DFT results

Crystal & System & Theory & Remark & Shortest bond length Pt-Pt [Å] & Longest bond length Pt-Pt [Å] & Bond length Pt-As (to the adsorbate) [Å] \\
\hline
bare Pt(111) & surface Pt atom (bonded to 9 Pt, and to As of the adsorbate; 0.1 Å above the adsorbate-free surface's top heavy atom) beside intact adsorbed AsH3, coverage 0.94 per nm² & r2SCAN+rVV10 & at best metastable, as a reacted form is lower & 2.81 & 2.84 & 2.33 \\